| Formula | Case | Functional | Remark | ΔE$_{seg}$, most stable site, referenced to the like site in bulk NiSi (negative for binding) [eV] |
|---|---|---|---|---|
| S on the Ni site at the (011) twin boundary in MnP-type NiSi | solute coverage 1.51 atoms/nm² | DFT-r2SCAN | not checked against measurements | -0.33 |